BeZn2CdSe4 [P-42m]
functional: DFT-HSE06
remark: doubtful: it includes the strain energy of another functional's geometry
excess enthalpy over a mechanical mixture of P-43m BeZn3Se4 and P-43m BeCd3Se4: 14.50 meV per atom